DFT results

We ran HSE06 on the (001) facet of Ca2MgO3 (Immm) (4.9 Å film) and found that its computed band gap is 2.4 eV.
When MgZnCd3STe4 (Cc) is calculated with PBEsol (remark: doubtful: it relaxed to a cell whose proportions differ from the given one's by over 8%), the computed band gap is 0.8 eV.
We ran GW (G0W0 from HSE06) on Pd2SnPbF12 (R-3m) and found that its computed band gap is 4.7 eV.
When the (10-11) facet of Nb7Rh6 (R-3m) (13.3 Å film) is calculated with HSE06, the computed band gap is 0.0 eV.
When InGaTe2 (P-3m1) is calculated with rVV10, the computed band gap is 0.0 eV.
When the (110) surface of BaSr2Zn (P4/mmm) (5.6 Å film) is calculated with PBEsol, the computed band gap is 0.0 eV.
When Au5Ag4Zn4 (I4/m) is calculated with HSE06, the computed band gap is 0.0 eV.
When the (10-11) surface of Ti7Sn4 (R-3m) (9.5 Å film) is calculated with HSE06, the computed band gap is 0.0 eV.
We ran HSE06 on a slab model of the (110) surface of MgZr2Pt (about 12 Å thick, with Ca for the outermost Mg) and found that its computed band gap is 0.0 eV.
When In3AlGaP5 (C2221) is calculated with GW (G0W0 from PBE), the computed band gap is 1.8 eV.
We ran HSE12s on the (10-10) facet of PdNi5 (P-62m) (15.1 Å film) and found that its computed band gap is 0.0 eV.
When Cu2AlGaSeTe3 (Cm) is calculated with sX-LDA, the computed band gap is 0.6 eV.